CoNi₂Si₃Zr₃ (P6̄2m, hexagonal)
functional: r²SCAN
volumetric mass density: 6.715 g/cm3
⟨dNN⟩: 2.493 Å
a-axis length: 6.371 Å
unit cell dimension c: 3.758 Å
Si-site bond length averaged over the 12 nearest neighbours: 2.735 Å

NaPt₂Se₃ (R3̄m, rhombohedral)
functional: r²SCAN
volumetric mass density: 7.775 g/cm3
⟨dNN⟩: 2.571 Å
a-axis length: 7.400 Å
unit cell dimension c: 17.57 Å
Na-site bond length averaged over the 19 nearest neighbours: 3.748 Å

Y4Sc2C3 (C2/m)
functional: r²SCAN
volumetric mass density: 4.150 g/cm3
⟨dNN⟩: 2.366 Å
a-axis length: 6.089 Å
cell length b: 10.58 Å
unit cell dimension c: 6.262 Å
cell angle beta (conventional cell): 107.2 degrees

TaPO5 (P4/nmm)
functional: r²SCAN
volumetric mass density: 5.824 g/cm3
⟨dNN⟩: 1.609 Å
a-axis length: 6.453 Å
unit cell dimension c: 3.998 Å
P-site bond length averaged over the 4 nearest neighbours: 1.527 Å

Au3AgNi2 (P4/mmm)
functional: r²SCAN
volumetric mass density: 14.95 g/cm3
⟨dNN⟩: 2.682 Å
a-axis length: 2.896 Å
unit cell dimension c: 10.81 Å
Ni-site bond length averaged over the 12 nearest neighbours: 2.725 Å

Al₃As₂InN₂ (Cm, monoclinic)
functional: r²SCAN
volumetric mass density: 4.480 g/cm3
⟨dNN⟩: 2.056 Å
a-axis length: 12.22 Å
cell length b: 3.606 Å
unit cell dimension c: 6.378 Å
cell angle beta (conventional cell): 99.65 degrees

Sr2PdPtH8 (C2/m)
functional: r²SCAN
volumetric mass density: 5.439 g/cm3
⟨dNN⟩: 1.808 Å
a-axis length: 8.222 Å
cell length b: 4.982 Å
unit cell dimension c: 8.226 Å
cell angle beta (conventional cell): 118.5 degrees

GaN₆Sc₂Zr₃ (C2/m, monoclinic)
functional: r²SCAN
volumetric mass density: 6.216 g/cm3
⟨dNN⟩: 2.221 Å
a-axis length: 10.10 Å
cell length b: 4.526 Å
unit cell dimension c: 6.370 Å
cell angle beta (conventional cell): 108.3 degrees

S₄W₂Zn (Fd3̄m, cubic)
functional: r²SCAN
volumetric mass density: 7.469 g/cm3
⟨dNN⟩: 2.313 Å
a-axis length: 9.995 Å
average distance from the S site to its first coordination shell: 2.260 Å

BiS₄Se₂Y₃ (Pm, monoclinic)
functional: r2SCAN+D3(BJ)
volumetric mass density: 4.754 g/cm3
⟨dNN⟩: 2.704 Å
a-axis length: 7.046 Å
cell length b: 4.051 Å
unit cell dimension c: 9.621 Å
cell angle beta (conventional cell): 104.3 degrees

GaAl4BN6 (Cm)
functional: r²SCAN
volumetric mass density: 3.856 g/cm3
⟨dNN⟩: 1.787 Å
a-axis length: 15.83 Å
cell length b: 3.042 Å
unit cell dimension c: 4.873 Å
cell angle beta (conventional cell): 90.38 degrees

Mg₄NbO₅ (I4/m, tetragonal)
functional: r²SCAN
volumetric mass density: 4.549 g/cm3
⟨dNN⟩: 2.076 Å
a-axis length: 6.845 Å
unit cell dimension c: 4.209 Å
Nb-site bond length averaged over the 6 nearest neighbours: 2.229 Å